Compound	Space group	Case	Theory	Remark	Result
ordered Cd0.5Hg0.5S0.5Se0.5	Ima2	+2% (001) biaxial strain	PET-OMAD-S (machine-learned potential)	-	atomic volume 26.9 Å^3/atom
Mn2In3	P4/m	-	PBEsol+SOC	not the ground state	net magnetic moment μ 1.44 Bohr magnetons per atom
Mg5SeTe4	I-4	-	DFT (PBEsol)	without LO-TO splitting	highest phonon wavenumber at q = 0 (without LO–TO splitting) 279 cm⁻¹
BaAu2P4	Fddd	at 4 GPa	HSE06 hybrid DFT	-	calculated bandgap 0.72 eV
Rh3Ni5	I-4m2	-	TM	doubtful: it includes the strain energy of another functional's geometry	heat of formation 0.05 eV/atom
ordered In0.5Al0.25Ga0.25P0.5As0.5	P2	-	DFT (PBEsol)	-	atomic volume 24.0 Å^3/atom
TaV2Ni6Zn3	Cmmm	-	HSE06 hybrid DFT	-	Debye characteristic temperature from elastic data 442.1 K
In3Au2P5	P4/mmm	-	HSE06 hybrid DFT	-	density of states within about 0.2 eV of the Fermi energy 0.325 states/eV per atom